Simulation summary

Compound, Space group, Theory, Remark, Bulk modulus [GPa]
Ba2AuAs, Fm-3m, HSE, -, 37
orthorhombic Cu3BiSe4, Pmn21, GGA-PBEsol, -, 67
monoclinic Sr2ZnNAs, P21/m, PET-MAD-S 1.6 (machine-learned potential), -, 54
monoclinic FrAgSnCl4F2, C2, HSE, -, 8
cubic Mn3BeSe4, P-43m, SevenNet-l3i5 (machine-learned potential), not the ground state, 65
CoPdNi4, P3m1, SevenNet-0 (machine-learned potential), -, 202
Sn2PtS6, C2/m, rev-vdW-DF2, -, 41
Mn3Co, I4/mmm, MEAM (force field), -, 155
triclinic AgIrAu10, P-1, SevenNet-0 (machine-learned potential), -, 132
Ta4Mo3Ir, Pmmm, GGA-PBEsol, -, 261
InAl2Ga2BP6, Cm, MACE-MPA-0 (machine-learned potential), -, 83
orthorhombic SrPtSbAs, Amm2, PET-OMat-S (machine-learned potential), -, 66